Simulation summary

Calculations on interstitial O in amorphous In-Zn oxide (In:Zn = 1:3) (at a site where it rests at charge 0 as a peroxide ion, with O bonded to Zn at 1.98 Å, Zn at 2.04 Å, Zn at 2.42 Å, and O bonded to Zn at 1.98 Å, Zn at 2.04 Å) with r²SCAN (remark: a learned potential made the glass; not checked against measurements, and a related check on crystals missed; one site in one model; includes a lasting rearrangement of the glass) yield an ε(0/2-) − Ev of 0.53 eV.
With r2SCAN on HSE06 geometries, we obtain for Cl(O)-O(i) in m-O2Zr (charge -2, spin 1/2, on the O site with 3 Zr at a mean 2.09 Å, about C1 symmetry, nucleus: Zr with 7 O at 2.05 to 2.21 Å, 3.38 Å from the atom with the most spin) a Voronoi spin population of the atom of 0.025 electrons.
Calculations on an O atom (bonded to 3 Ga; 2.81 Å from the defect) at an O vacancy holding two H (charge +2; as one H on metal and a hydroxyl; the missing O was bonded to 3 Ga; nearest metals Ga at 1.9 Å, Ga at 1.9 Å, Ga at 3.1 Å, Ga at 3.8 Å and Ga at 3.9 Å) in amorphous In-Ga-O with In:Ga = 1:5 with LAK on r2SCAN geometries (remark: such values missed their lab check; a learned potential made the glass) yield a ¹⁷O quadrupolar coupling constant C_Q of 5.79 MHz.
Calculations on SiH adsorbed on Si-terminated Mo3Si(110) precovered with 17.7 F per nm² (1.35 nm² cell) with optB88-vdW//rev-vdW-DF2 (remark: the same calculation in rev-vdW-DF2 missed its lab check on clean surfaces; the surface itself rearranges; the layer rearranges into a higher form than its reference, and a lower one may exist; an adsorbed state may be short-lived) yield a formation energy ΔEf with respect to gaseous SiH4 and H2 of 1.60 eV and a change in E_ads with respect to the pristine surface (positive = less strongly bound) of 2.15 eV.